Compound & Space group & System & Method & Calculated energy gap [eV] \\
\hline
C2N2 & Pbca & at 2 GPa & LDA & 4.34 \\